Calculated properties

Compound; Space group; Case; Method; Remark; Result
In6Te3SeS2; -; 2D sheet; GGA-PBEsol; -; calculated band gap 1.41 eV
MoN; P6_3/mmc, no. 194; Bi_{Mo} defect (site 1 of 2), 1 in every 16 substituted; LDA; -; "unit cell dimension a 2.861 Å; unit-cell edge length c 11.36 Å; avg. dopant–NN distance (6 neighbors) 2.364 Å; volume change per atom 3.811 %"
RuIr2NiAl4; R-3m, no. 166; -; GGA-PBE; -; electronic density of states near the Fermi level (within about 0.2 eV) 0.461 states/eV per atom
HfZrO4; P2_1/m, no. 11; (010) surface plane, t_film = 3.6 Å; GGA-PBEsol; -; ionization energy 6.13 eV
Si4GeC3; P-43m, no. 215; P_{Ge} defect, 1 in every 4 substituted; GGA-PBEsol; doubtful: it includes the strain energy of another functional's geometry; energy of substitution -2.50 eV
ZrSnS3Se; P3m1, no. 156; N_{Se} defect, 1 in every 4 substituted; r2SCAN+D3(BJ); -; "unit cell dimension a 3.675 Å; unit-cell edge length c 11.90 Å; avg. dopant–NN distance (3 neighbors) 2.209 Å; volume change per atom -1.797 %"
1T-TiSe2; P-3m1, no. 164; 2D sheet, 4L; LDA (VWN); -; electronic density of states near the Fermi level (within about 0.2 eV) 0.323 states/eV per atom
CoAlO3; R-3, no. 148; (11-20) surface plane, t_film = 9.6 Å; PBE+U; -; ionization energy 6.26 eV